wurtzite aluminium nitride (P63mc, hexagonal), B replacing Al complexed with the N self-interstitial (B(Al)–N(i)), q = +2, S = 1/2, approximate Cs symmetry
functional: PBEsol on HSE06 geometries
net unpaired spin on all aluminum atoms combined: 0.11 electrons
net unpaired spin on all boron atoms combined: -0.01 electrons
net unpaired spin on all nitrogen atoms combined: 0.90 electrons

α-Al2O3 (R-3c), Y on Al's site next to interstitial O, charge +1, spin 1/2, about C1 symmetry
functional: DD-PBE0 on HSE06 geometries
net unpaired spin on all aluminum atoms combined: 0.00 electrons
net unpaired spin on all oxygen atoms combined: 1.01 electrons
net unpaired spin on all yttrium atoms combined: -0.01 electrons

monoclinic hafnium(IV) oxide (P21/c, monoclinic), Al replacing Hf complexed with Ta replacing Hf (Al(Hf)–Ta(Hf)), spin-1/2 center with charge -1 and roughly C1 symmetry
functional: PBEsol on HSE06 geometries
net unpaired spin on all aluminum atoms combined: 0.00 electrons
net unpaired spin on all hafnium atoms combined: 0.18 electrons
net unpaired spin on all oxygen atoms combined: 0.29 electrons
net unpaired spin on all tantalum atoms combined: 0.53 electrons

rutile tin(IV) oxide, Al replacing Sn complexed with In replacing Sn (Al(Sn)–In(Sn)), q = -1, S = 1/2, approximate Cs symmetry
functional: r²SCAN on HSE06 geometries
net unpaired spin on all aluminum atoms combined: -0.01 electrons
net unpaired spin on all indium atoms combined: -0.01 electrons
net unpaired spin on all oxygen atoms combined: 1.03 electrons
net unpaired spin on all tin atoms combined: -0.01 electrons

monoclinic zirconium(IV) oxide, Al replacing Zr complexed with a H interstitial (Al(Zr)–H(i)), spin-1/2 center with charge +1 and roughly C1 symmetry
functional: r²SCAN on HSE06 geometries
remark: a lower, rearranged state exists
net unpaired spin on all aluminum atoms combined: 0.00 electrons
net unpaired spin on all hydrogen atoms combined: 0.00 electrons
net unpaired spin on all oxygen atoms combined: 1.04 electrons
net unpaired spin on all zirconium atoms combined: -0.04 electrons

beta-gallium sesquioxide (C2/m, monoclinic), Al replacing Ga complexed with Mg replacing Ga (Al(Ga)–Mg(Ga)), S = 1/2 center of charge 0 and roughly C1 symmetry, on one Ga site coordinated by 6 O at 2.00 Å on average and another by 6 O at 2.00 Å on average
functional: r²SCAN on HSE06 geometries
net unpaired spin on all aluminum atoms combined: -0.01 electrons
net unpaired spin on all gallium atoms combined: -0.01 electrons
net unpaired spin on all magnesium atoms combined: 0.00 electrons
net unpaired spin on all oxygen atoms combined: 1.03 electrons

bixbyite diindium trioxide, Al replacing In complexed with Mg replacing In (Al(In)–Mg(In)), S = 1/2 center of charge 0 and roughly C1 symmetry, on one In site coordinated by 6 O at 2.18 Å on average and another by 6 O at 2.19 Å on average
functional: PBEsol on HSE06 geometries
remark: a lower, rearranged state exists
net unpaired spin on all aluminum atoms combined: -0.01 electrons
net unpaired spin on all indium atoms combined: -0.01 electrons
net unpaired spin on all magnesium atoms combined: 0.00 electrons
net unpaired spin on all oxygen atoms combined: 1.02 electrons

sinoite (disilicon dinitride oxide), Al replacing Si complexed with P replacing Si (Al(Si)–P(Si)), spin-1/2 center with charge +1 and roughly C1 symmetry
functional: DD-PBE0 on HSE06 geometries
net unpaired spin on all aluminum atoms combined: 0.00 electrons
net unpaired spin on all nitrogen atoms combined: 0.95 electrons
net unpaired spin on all oxygen atoms combined: 0.06 electrons
net unpaired spin on all phosphorus atoms combined: 0.00 electrons
net unpaired spin on all silicon atoms combined: 0.00 electrons